First-principles data

## OH-terminated bixbyite Y$_2$O$_3$(111) with a bridging OH density of 3.1 nm⁻², surface Y atom (bonded to 5 O; 1.6 Å below the adsorbate-free surface's top heavy atom; one of 2 alike) beside the adsorbed product of the step O-H* + AlMe3 → O-AlMe2* + CH4, adsorbate coverage of 0.52 per nm²
r2SCAN ΔSCF on r2SCAN+rVV10 geometries results
remark: its lab check passed, but had no case like this; the product may have lower forms; less sure for a transition metal in a compound
core-level Y 3d5/2 binding-energy shift (relative to the substrate's own line): 0.23 eV
initial-state part of the Y 3d5/2 shift (relative to the substrate's own line): 0.24 eV
final-state (screening) part of the Y 3d5/2 shift (relative to the substrate's own line): -0.01 eV